{"formula": "Fe5Ni6Si", "sg": "C2/m", "case": "neutral Ni vacancy (next to 7 Fe, 4 Ni and 1 Si), 24-atom cell, from the pure elements", "xc": "DFT (PBEsol)", "formation energy [eV]": 2.08}
{"formula": "intermetallic Ca3YAu4", "sg": "Im-3m, no. 229", "case": "neutral calcium monovacancy, 32 atoms per supercell, pure elements as reference", "xc": "hybrid DFT (HSE06)", "remark": "doubtful: it includes the strain energy of another functional's geometry", "formation energy [eV]": 2.08}
{"formula": "Pb2AlTaO6 (lead aluminum tantalum oxide)", "sg": "Fm-3m, no. 225", "case": "neutral lead monovacancy, 30 atoms per supercell, pure elements as reference", "xc": "r²SCAN+rVV10", "formation energy [eV]": 4.77}
{"formula": "GeBrAt", "sg": "P3m1, no. 156", "case": "neutral germanium monovacancy, 27 atoms per supercell, pure elements as reference", "xc": "r²SCAN+rVV10", "remark": "doubtful", "formation energy [eV]": 1.31}
{"formula": "intermetallic ScZnIn2", "sg": "Cmcm, no. 63", "case": "neutral hydrogen interstitial, 32 atoms per supercell, pure elements as reference", "xc": "r²SCAN+SOC", "remark": "doubtful: it includes the strain energy of another functional's geometry", "formation energy [eV]": 0.43}
{"formula": "Ca3LaAl8", "sg": "R3m", "case": "neutral Al vacancy (site 2 of 4), 48-atom cell, from the pure elements", "xc": "vdW-DF-cx", "remark": "doubtful: it includes the strain energy of another functional's geometry", "formation energy [eV]": 1.56}
{"formula": "ordered Hg0.5Zn0.5S", "sg": "R3m, no. 160", "case": "neutral zinc-on-mercury antisite defect, 28 atoms per supercell, pure elements as reference", "xc": "hybrid DFT (HSE06)", "formation energy [eV]": -1.57}
{"formula": "CaZnSi2N4", "sg": "I-4, no. 82", "case": "neutral silicon monovacancy (site 1 of 2), 40 atoms per supercell, pure elements as reference", "xc": "DFT (LDA)", "remark": "doubtful: it includes the strain energy of another functional's geometry", "formation energy [eV]": 9.49}
{"formula": "intermetallic WMo14Al", "sg": "P4/mmm, no. 123", "case": "neutral oxygen interstitial, 32 atoms per supercell, pure elements as reference", "xc": "DFT (r2SCAN)", "formation energy [eV]": -1.86}
{"formula": "Zr2PbC MAX phase", "case": "neutral zirconium-on-lead antisite defect, 32 atoms per supercell, pure elements as reference", "xc": "DFT (LDA)", "remark": "doubtful: it includes the strain energy of another functional's geometry", "formation energy [eV]": 1.67}
{"formula": "TaW2MoSe8 (tantalum tungsten molybdenum selenide)", "sg": "Cm, no. 8", "case": "neutral tungsten monovacancy (site 2 of 2), 24 atoms per supercell, pure elements as reference", "xc": "N12", "remark": "doubtful: it includes the strain energy of another functional's geometry", "formation energy [eV]": 3.94}
{"formula": "intermetallic Ir3Rh2", "sg": "I4/mmm, no. 139", "case": "neutral iridium monovacancy (next to 8 Ir and 4 Rh), Rh-rich limit, 25-atom supercell", "xc": "hybrid DFT (HSE06)", "remark": "doubtful: it includes the strain energy of another functional's geometry", "formation energy [eV]": 1.90}
{"formula": "Ca8As5Se", "sg": "I-4, no. 82", "case": "neutral arsenic interstitial, 28 atoms per supercell, pure elements as reference", "xc": "r²SCAN+SOC", "remark": "doubtful: it includes the strain energy of another functional's geometry", "formation energy [eV]": 0.96}
{"formula": "HgZn2Te3 (mercury zinc telluride)", "sg": "Cm, no. 8", "case": "neutral zinc monovacancy, 30 atoms per supercell, pure elements as reference", "xc": "DFT (r2SCAN)", "remark": "doubtful", "formation energy [eV]": 2.29}
{"formula": "ordered Sc0.25In0.25Al0.5N", "sg": "P3m1, no. 156", "case": "neutral indium-on-scandium antisite defect (site 2 of 2), 48 atoms per supercell, pure elements as reference", "xc": "DFT (r2SCAN)", "formation energy [eV]": 3.62}
{"formula": "InAl5P3Sb3", "sg": "P3m1, no. 156", "case": "neutral antimony monovacancy (site 1 of 3), 48 atoms per supercell, pure elements as reference", "xc": "hybrid DFT (HSE06)", "remark": "doubtful: it includes the strain energy of another functional's geometry", "formation energy [eV]": 1.32}
{"formula": "HfZr2MoN4 (hafnium zirconium molybdenum nitride)", "sg": "P3m1, no. 156", "case": "neutral hafnium monovacancy, 32 atoms per supercell, pure elements as reference", "xc": "hybrid DFT (HSE06)", "remark": "doubtful: it includes the strain energy of another functional's geometry", "formation energy [eV]": 1.77}
{"formula": "MgCu9In2", "sg": "C2/m", "case": "neutral Cu vacancy (site 2 of 3), 36-atom cell, from the pure elements", "xc": "DFT (r2SCAN)", "formation energy [eV]": 0.98}
{"formula": "intermetallic Cs2AuBi", "sg": "Cmcm, no. 63", "case": "neutral bismuth-on-gold antisite defect, 32 atoms per supercell, pure elements as reference", "xc": "PET-OMat-S (machine-learned potential)", "remark": "doubtful", "formation energy [eV]": 0.86}
{"formula": "intermetallic V2CoGa", "sg": "P4/mmm, no. 123", "case": "neutral cobalt-on-gallium antisite defect, 32 atoms per supercell, pure elements as reference", "xc": "DFT (r2SCAN)", "formation energy [eV]": 0.55}
{"formula": "CuInTe2", "sg": "R3m", "case": "neutral Cu interstitial, 28-atom cell, from the pure elements", "xc": "r²SCAN+D3(BJ)", "remark": "doubtful: it includes the strain energy of another functional's geometry", "formation energy [eV]": 0.98}
{"formula": "Bi3NbO7", "sg": "C2221", "case": "neutral Bi-on-Nb antisite, 44-atom cell, from the pure elements", "xc": "DFT (LDA)", "remark": "doubtful: it includes the strain energy of another functional's geometry", "formation energy [eV]": 6.90}
{"formula": "BaPbSn2O6 (barium lead tin oxide)", "sg": "Pmm2, no. 25", "case": "neutral oxygen monovacancy (site 4 of 4), 40 atoms per supercell, pure elements as reference", "xc": "DFT (r2SCAN)", "formation energy [eV]": 4.53}
{"formula": "Y8As3PS4", "sg": "R-3m, no. 166", "case": "neutral arsenic-on-sulfur antisite defect (site 1 of 2), 32 atoms per supercell, pure elements as reference", "xc": "DFT (r2SCAN)", "formation energy [eV]": 0.88}